Compound  Space group  Theory  Remark  Result
Cs2ScBr5  I4mm, no. 107  r2SCAN+rVV10 shifted to the HSE06 gap  -  direct-transition absorption onset at α = 1 × 10⁴ cm⁻¹ 4.96 eV; calculated onset–gap separation (E_onset − E_gap) 0.13 eV; direct-transition absorption onset at α = 10 × 10⁴ cm⁻¹ 5.12 eV; optical absorption coefficient for vertical transitions at a wavelength of 589 nm 0.00 per μm; ideal PCE at 0.5 μm absorber thickness (direct transitions only) 0.0 %
Sr4Ta2O9  P-3c1, no. 165  r²SCAN  -  bulk-to-shear modulus ratio 2.53; vl 5.12 km/s; shear sound velocity 2.61 km/s; average acoustic velocity 2.92 km/s; Debye temperature (ΘD) 351 K; minimal lattice thermal conductivity (k_min) 0.93 W/m-K
Ca2In3Ge2  Cmmm, no. 65  r²SCAN  -  worst-axis ρ0λ 18.8 ×10⁻¹⁶ Ω m²
LaNi3Cu2  P6/mmm, no. 191  r²SCAN  -  average Bader charge of La 1.49 e; average Bader charge of Ni -0.34 e; average Bader charge of Cu -0.24 e
Li4NiRhO6  C2  HSE  -  calculated smallest direct gap 1.31 eV
Y3In5O12  Ia-3d, no. 230  r²SCAN  -  shear modulus G 57.4 GPa; tensile modulus 152 GPa; ν 0.32; density 6.24 g/cm^3; bulk modulus −V(∂P/∂V) 141 GPa; universal anisotropy index A^U 0.01
Fe4Pd5  P63/mcm, no. 193  r²SCAN  -  magnetic moment 1.60 μB per atom
InGa7Sb8  F-43m, no. 216  r2SCAN+rVV10  -  calculated SOC-corrected band gap 0.00 eV
La5CoBi2  Pbam, no. 55  r2SCAN+rVV10  -  bare Drude plasma energy 1.73 eV; minimum principal-axis bare plasma energy ħω_p,min 1.18 eV; energy of the lowest plasmon mode 10.83 eV; fraction of incident sunlight absorbed by an opaque specimen 52 %; T_lum (film thickness 10 nm) 31 %; hyperbolic window width 0.00 eV
CaLaSb4  Cmmm, no. 65  r2SCAN+rVV10  -  modulus of the lanthanum nuclear quadrupole coupling e²Qq/h 37.7 MHz; highest-frequency La NQR line 8.07 MHz; Sb-site Vzz -41.4 ×10²¹ V/m²; quadrupole asymmetry parameter for antimony 0.05; modulus of the antimony nuclear quadrupole coupling e²Qq/h 543 MHz; highest-frequency Sb NQR line 163 MHz
TmFe6Sn6  P6/mmm, no. 191  r²SCAN  -  DOS(EF) 0.42 per eV per atom
Sb3SeCl7  Cm, no. 8  r2SCAN+rVV10  -  average Bader volume of Sb 22.0 Å^3; average Bader volume of Se 31.6 Å^3; average Bader volume of Cl 32.9 Å^3
CaHfSb2  R3m, no. 160  r2SCAN+rVV10  -  reflectivity (450 nm) 38 %; reflectivity (550 nm) 35 %; reflectivity (633 nm) 35 %; reflectivity (650 nm) 37 %
Ca2Ir2Zn3Sn  Cm  r²SCAN  metallic, and in good metals electrons carry most of the heat  bulk-to-shear modulus ratio 2.33; vl 3.44 km/s; shear sound velocity 1.80 km/s; average acoustic velocity 2.01 km/s; Debye temperature (ΘD) 221 K; minimal lattice thermal conductivity (k_min) 0.53 W/m-K
Cd(H2PO3)2·H2O  P-1  r2SCAN+rVV10 shifted to the HSE06 gap  -  refractive index n (λ → ∞) 1.60; clamped-ion dielectric permittivity ε(∞) 2.56; RI at 589 nm 1.61; double refraction at long wavelengths 0.060; refractive-index anisotropy at 589 nm 0.060; Abbe value 69
Ti3Rh4In  R-3m, no. 166  r²SCAN  -  average Bader volume of Ti 9.4 Å^3; average Bader volume of Rh 19.4 Å^3; average Bader volume of In 17.2 Å^3